{"formula": "V3CP", "sg": "Cmcm", "xc": "r2SCAN", "magnetic moment [Bohr magnetons per atom]": 0.00}
{"formula": "ReAlSi", "sg": "I4mm", "xc": "r2SCAN", "magnetic moment [Bohr magnetons per atom]": 0.00}
{"formula": "Mg5Pd2", "sg": "P63/mmc", "xc": "r2SCAN", "magnetic moment [Bohr magnetons per atom]": 0.00}
{"formula": "SrPdP", "sg": "P63/mmc", "xc": "r2SCAN", "magnetic moment [Bohr magnetons per atom]": 0.00}
{"formula": "LaCuAl6", "sg": "P4/mmm", "xc": "r2SCAN", "magnetic moment [Bohr magnetons per atom]": 0.00}
{"formula": "Cu2SiSeS2", "sg": "Imm2", "xc": "r2SCAN+rVV10", "magnetic moment [Bohr magnetons per atom]": 0.00}
{"formula": "kesterite Cu2MgSnSe4", "xc": "r2SCAN+rVV10", "magnetic moment [Bohr magnetons per atom]": 0.00}
{"formula": "YNi5B2", "sg": "Immm", "xc": "r2SCAN", "magnetic moment [Bohr magnetons per atom]": 0.00}
{"formula": "Na4Sn5O12", "sg": "P-1", "xc": "HSE06", "magnetic moment [Bohr magnetons per atom]": 0.00}
{"formula": "Ti8C3N4", "sg": "R-3m", "xc": "r2SCAN", "magnetic moment [Bohr magnetons per atom]": 0.00}
{"formula": "PbTbCuSe3", "sg": "Pnma", "xc": "r2SCAN", "remark": "4f moments left out", "magnetic moment [Bohr magnetons per atom]": 0.00}
{"formula": "GdVO3", "sg": "Pnma", "xc": "r2SCAN", "magnetic moment [Bohr magnetons per atom]": 1.00}
{"formula": "SiAs4Se4", "sg": "P-3m1", "xc": "r2SCAN+D4", "magnetic moment [Bohr magnetons per atom]": 0.00}
{"formula": "Sc2N", "sg": "Fd-3m", "xc": "r2SCAN", "magnetic moment [Bohr magnetons per atom]": 0.00}
{"formula": "HoFeRu", "sg": "Imma", "xc": "r2SCAN", "remark": "4f moments left out", "magnetic moment [Bohr magnetons per atom]": 0.91}
{"formula": "CdBeSe2", "sg": "I-42d", "xc": "r2SCAN+rVV10", "magnetic moment [Bohr magnetons per atom]": 0.00}
{"formula": "AlSiSe3", "sg": "P-31m", "xc": "r2SCAN+D4", "magnetic moment [Bohr magnetons per atom]": 0.00}
{"formula": "TlNb12Te16", "sg": "Cm", "xc": "r2SCAN+rVV10", "magnetic moment [Bohr magnetons per atom]": 0.00}
{"formula": "CaMg2F6", "sg": "P-31m", "xc": "r2SCAN", "magnetic moment [Bohr magnetons per atom]": 0.00}
{"formula": "LiDyOSe", "sg": "P4/nmm", "xc": "r2SCAN+rVV10", "remark": "4f moments left out", "magnetic moment [Bohr magnetons per atom]": 0.00}
{"formula": "Fe2Rh5Si", "sg": "Pbam", "xc": "r2SCAN", "magnetic moment [Bohr magnetons per atom]": 1.23}
{"formula": "SmRh3C", "sg": "Pm-3m", "xc": "r2SCAN", "remark": "4f moments left out", "magnetic moment [Bohr magnetons per atom]": 0.00}
{"formula": "Ba2LuBiO6", "sg": "R-3", "xc": "r2SCAN0", "magnetic moment [Bohr magnetons per atom]": 0.00}
{"formula": "Ta3W2Os", "sg": "P-3m1", "xc": "r2SCAN", "magnetic moment [Bohr magnetons per atom]": 0.00}
{"formula": "SnSb2O5", "sg": "Pnma", "xc": "r2SCAN+rVV10", "magnetic moment [Bohr magnetons per atom]": 0.00}
{"formula": "KLiHgTe2", "sg": "I-4m2", "xc": "r2SCAN+rVV10", "magnetic moment [Bohr magnetons per atom]": 0.00}
{"formula": "Ba3InN", "sg": "P4/mbm", "xc": "r2SCAN", "magnetic moment [Bohr magnetons per atom]": 0.00}
{"formula": "Sr5Al6", "sg": "P-6m2", "xc": "r2SCAN", "magnetic moment [Bohr magnetons per atom]": 0.00}
{"formula": "Pr3CdN", "sg": "Pm-3m", "xc": "r2SCAN", "remark": "4f moments left out", "magnetic moment [Bohr magnetons per atom]": 0.00}
{"formula": "MgPd2In4", "sg": "P4/mmm", "xc": "r2SCAN", "magnetic moment [Bohr magnetons per atom]": 0.00}
{"formula": "Y2CuSe", "sg": "R-3m", "xc": "r2SCAN+rVV10", "remark": "the magnetic order is undecided", "magnetic moment [Bohr magnetons per atom]": 0.00}
{"formula": "Co3PdO6", "sg": "P2/m", "xc": "r2SCAN", "magnetic moment [Bohr magnetons per atom]": 0.00}